Simulation summary

According to HSE, MgS [F-43m] (temperature: 300) has a lattice thermal conductivity along the most conductive direction at 300 K from the Boltzmann transport equation with HSE06 of 42.28 W m⁻¹ K⁻¹, a HSE06-BTE average κ_lat at 300 K with no isotope scattering of 44.83 W m⁻¹ K⁻¹, a four-phonon scattering fraction for heat-carrying phonons at 300 K (BTE, HSE06) of 11.9 %, a phonon mean free path at which the normalized cumulative κL reaches 0.5 (BTE with HSE06, T = 300 K) of 65.3 nm, a HSE06 lattice thermal conductivity in the a direction at 300 K from the phonon BTE of 42.28 W m⁻¹ K⁻¹ and a lattice thermal conductivity along the b axis at 300 K from the Boltzmann transport equation with HSE06 of 42.28 W m⁻¹ K⁻¹.
At the r²SCAN level, the (11-20) surface of Mn2Co3Al [P-3m1] shows a work function φ of 4.56 eV.
According to r²SCAN, Lu2ZrN2 [Immm] has a formation energy from the elements of -1.54 eV per atom.
At the r²SCAN level, the (112) surface of ZnSnSb2 [I-42d] (remark: may be polar) shows a γ_surf of 0.57 J m⁻².
According to HSE, InAlN2 [Pna21] has a lattice thermal conductivity along the most conductive direction at 300 K from the Boltzmann transport equation with HSE06 of 56.39 W m⁻¹ K⁻¹ and a HSE06 isotope effect P = κ_pure/κ_nat − 1 on the lattice thermal conductivity at 300 K of 0.5 %.
According to r²SCAN, Y6CdTl5 [Cmmm] has a rigidity modulus of 22 GPa and an E of 59 GPa.
According to r2SCAN+rVV10, TlLaTe4(001) [P4/nbm] has a γ_surf of 0.27 J m⁻².
At the r2SCAN+rVV10 level, InAl2P3 [Cc] shows a calculated density of 3.30 g/cc, a decomposition energy (negative if stable) of 3 meV per atom and a cohesive energy Ec of 4.06 eV per atom.
At the r²SCAN level, CaY2Te4 [P2/m] shows a volume of 34.9 Å^3/atom.
According to r2SCANh, Ba2V2O7 [P-1] has a clamped-ion dielectric permittivity ε(∞) of 3.30, a wavenumber of the lowest optical phonon at the Γ point of 38 cm^-1 and a wavenumber of the highest vibrational mode at the Brillouin zone center with TO–LO splitting of 974 cm^-1.
In experiments on CdAs2 (I4122), the formation enthalpy is -4.2 kcal/mol (298 K). At the r2SCAN+D4 level, CdAs2 [I4122] shows a formation energy from the elements of -0.14 eV per atom.
At the r²SCAN level, Sr2Zr7O16 [R-3] shows a formation energy from the elements of -3.69 eV per atom.
At the vdW-DF-cx level, Ca3CuON2 [P4/mmm] shows a calculated density of 3.70 g/cc, a decomposition energy (negative if stable) of 22 meV per atom and a N(EF) of 0.54 per eV per atom.
At the r²SCAN level, the (101) surface of Zn2SnS4 [I-42m] shows a γ_surf of 0.38 J m⁻².
According to HSE, HfTe4 [P4/mcc] (temperature: 800) has a four-phonon scattering fraction for heat-carrying phonons at 800 K (BTE, HSE06) of 7.0 % and a phonon mean free path at which the normalized cumulative κL reaches 0.5 (BTE with HSE06, T = 800 K) of 17.6 nm.
According to HSE, Sr12Al14O33 [I-4] has a volume of 15.8 Å^3/atom.
According to r2SCAN+rVV10, Fe3Co7 [C2/m] has a calculated density of 8.66 g/cc, a decomposition energy (negative if stable) of 17 meV per atom, a cohesive energy Ec of 5.09 eV per atom and a N(EF) of 0.70 per eV per atom.
According to r²SCAN, Mn2Fe3Al3(114) [Immm] has a γ_surf of 1.73 J m⁻².
At the r²SCAN level, Pr3Cu4Si4 [Immm] shows a bulk modulus K of 103 GPa.
According to the Boltzmann equation for a metal (on r2SCAN's electron-phonon coupling, with PBEsol's spin-orbit correction), Hf2Pd3Hg [P4mm] has an electron MFP at 300 K (r²SCAN, incl. SOC correction if any) of 11.0 nm, a phonon contribution to the electrical resistivity at 300 K of 21.15 μΩ·cm, an electrical resistivity of a square nanowire 8 nm wide at 300 K (r2SCAN, with any SOC correction) of 28.1 μΩ·cm, a Drude relaxation time at 300 K (r2SCAN, with any spin-orbit correction) of 18.8 fs, a resistivity anisotropy ρ_max/ρ_min (r2SCAN, with any spin-orbit correction) of 2.69 and a phonon-limited resistivity at 300 K along the most conductive direction (r2SCAN, with any spin-orbit correction) of 16.72 μΩ·cm.
According to r²SCAN, BaGa2O4 [P63] has a bulk modulus K of 79 GPa.
At the r²SCAN level, Mn2CoSn3 [Cmmm] shows a bulk modulus K of 60 GPa.
At the HSE level, SrCrReO6 [P312] shows a calculated energy gap of 2.40 eV.
At the r2SCAN+U level, Ti2Si2O7 [C2/m] shows a calculated direct gap Eg^dir of 2.08 eV.